hexagonal manganese diboride (MnB2) (P6/mmm, #191), 15 GPa; DFT-PBEsol; magnetic moment per atom 0.0 μB/atom; vs experimental value: MnB2 (AlB2 type, P6/mmm) at ambient pressure: saturation moment per atom 0.0833 μB (bulk magnetic measurements)
trigonal CGe2Pb3 (P3m1, #156); DFT-PBE (remark: without LO-TO splitting); top zone-centre optical mode 426 1/cm